bare Cu(100), ordered monolayer of the carboxylic acid C12H25NO2 (R-COOH → RCOO* + ½ H2, R = 11-aminoundecyl), 4.51 molecules per nm², 2 per cell by optB88-vdW on rev-vdW-DF2 geometries (remark: not checked against measurements; noisy by about 0.05 eV) => WF of the uncoated surface 4.85 eV
thermal ALD of Pt on Pt(111) from Pt(MeCp)(CH3)3, then O2, then H2, doses: 10 Pa for 2 s then 100 Pa for 10 s then 100 Pa for 10 s, with 5 s purges by a mean-field microkinetic model on optB88-vdW//rev-vdW-DF2 (worse than guessing on published processes) (remark: this model missed its lab check; the model has no sink for the precursor's carbon, so any that stays limits growth; self-limited growth, with solid C favoured) => net Pt atom uptake per ALD cycle at 200 °C 0.97 atoms/nm²
W on Hf's site near the interface of amorphous HfO2 on monolayer WS2, 2.8 Å into the amorphous HfO2 from interface 1, at a site bonded to 6 O by HISS (remark: one site in one model; not converged with the cell's size; the same calculation in HSE06 missed its lab check) => trap level E_t(+2/+1) measured from E_V of the WS2 monolayer 1.86 eV
intact Ga–O bond close to the SiO2/polar-face GaN interface, 0.0 Å into the GaN from interface 1, the Ga face, (0001), of GaN against SiO2, total charge 0, reaction: Ga-O + H2 → Ga-H + H-O by RPBE + transition-state theory with a kT/h prefactor (remark: one path at one site in one model; an end point may not be fully relaxed; not checked against measurements) => log10 of the forward rate constant (s⁻¹) from the ZPE-corrected barrier at 125 °C 10.4, log10 of the forward rate constant (s⁻¹) from the ZPE-corrected barrier at 400 °C 11.7, common logarithm of the zero-point-corrected back-reaction rate in s⁻¹ at 125 °C 2.1, common logarithm of the zero-point-corrected back-reaction rate in s⁻¹ at 400 °C 6.8
nickel monoaluminide (Pm-3m, no. 221), vacancy-assisted Be migration, Al-site species + V_Al pair, chemical-potential range cut off by elemental precipitation or spontaneous vacancies, stability against other compounds not imposed by r2SCAN (remark: this method missed its lab check; an upper bound; diffusion in real samples may be far faster) => Ni-rich activation energy for diffusion via equilibrium vacancies 3.07 eV, Al-rich activation energy for diffusion via equilibrium vacancies 4.12 eV
hydroxylated α-cristobalite SiO2(101) (single silanols, 4.9 OH/nm²), reaction O-WF5* + MeNH2 → O-WF4(NHMe)* + HF (co-reactant's ligand exchange; following O-H* + WF6 → O-WF5* + HF; the grafted W is bonded to one O of the surface), 1.63 nm² surface cell by rev-vdW-DF2//r²SCAN+rVV10 (remark: not checked against measurements) => energy change on reactant adsorption (adsorbed minus separated) -0.93 eV, final-state energy with the by-product desorbed, referenced to the isolated reactants -0.03 eV, reaction energy ΔE_r before product desorption, referenced to the separated reactants -0.49 eV, energy required to desorb the gaseous product 0.47 eV
homogeneous gas reaction in which SiH2(OCH3)2 and AlH3 swap ligands to yield SiH3OCH3 and AlH2(CH3O) by transition-state theory with Eckart tunneling on PW6B95-D3(BJ)//ωB97X-D3(BJ) (remark: not checked against measurements; overstated, as the saddle lies below the reactants) => log₁₀ of the second-order rate constant (cm³ molecule⁻¹ s⁻¹) in the infinite-pressure limit at 100 °C -9.3, log₁₀ of the second-order rate constant (cm³ molecule⁻¹ s⁻¹) in the infinite-pressure limit at 200 °C -9.3, log₁₀ of the second-order rate constant (cm³ molecule⁻¹ s⁻¹) in the infinite-pressure limit at 300 °C -9.4, log₁₀ of the second-order rate constant (cm³ molecule⁻¹ s⁻¹) in the infinite-pressure limit at 400 °C -9.8
the reaction CH3CH2OH* → CH3CH2O* + H* on Ru(0001) precovered with 2.0 CH2CHCHCH2 per nm², 1.02 nm² cell by harmonic transition-state theory on RPBE//rev-vdW-DF2 (remark: any barrier to entering the layer is left out) => decadic logarithm of the reactive sticking coefficient at 300 °C in the absence of blocking by the layer -10.1
B on C's site near the interface of SiO2 on 4H-SiC(11-20), 2.2 Å into the 4H-SiC from interface 1 by r2SCAN (remark: one site in one model; includes a wider rearrangement of the stack; the same calculation in HSE06 missed its lab check) => defect level (+1/-1) above E_V of 4H-SiC 0.75 eV
tetragonal germanium dioxide, interstitial Pd (Pd_i) diffusion, path: the lowest for long-range travel along one line, charge 0 by PBEsol (remark: a rival form or path lies close; not checked against measurements) => lowest principal value of the elastic dipole difference, saddle point minus orientation-averaged ground state (positive = expansive) -4.8 eV, intermediate principal value of the saddle-point elastic dipole tensor relative to the orientation-averaged ground state (positive = expansive) 1.2 eV, maximum eigenvalue of the elastic dipole difference P_saddle − ⟨P_gs⟩, with ⟨ ⟩ the average over orientations (positive = expansive) 4.9 eV
amorphous In-Ga-Zn oxide (In:Ga:Zn = 10:1:1), O atom (bonded to 3 In; 3.61 Å from the defect) at an O vacancy (charge 0; the missing O was bonded to 3 In; nearest metals In at 2.1 Å, In at 2.2 Å, In at 2.8 Å, In at 3.6 Å and In at 3.6 Å) by LAK on r²SCAN geometries (remark: such values missed their lab check; a learned potential made the glass; it may ionize in a larger cell; includes a lasting rearrangement of the glass) => ¹⁷O NMR quadrupolar coupling parameter C_Q 4.66 MHz
amorphous In-Ga-O with In:Ga = 1:2, O atom (neighbours Ga at 1.83 Å (which has 4 O), Ga at 1.87 Å (5 O), In at 2.16 Å (6 O)), quenched sample no. 5, free of defects, convolved with a 1 eV broadening function, energies calibrated on the observed peak of ZnO by r²SCAN with half a core hole (remark: not checked against measurements; a learned potential made the glass) => O K-edge σ_abs at peak 1 of 3 1.12 Mb, O K-edge XANES peak height (absolute cross section, 2nd of 3 peaks) 1.13 Mb, σ_peak (O K-edge XAS, peak 3 of 3) 0.89 Mb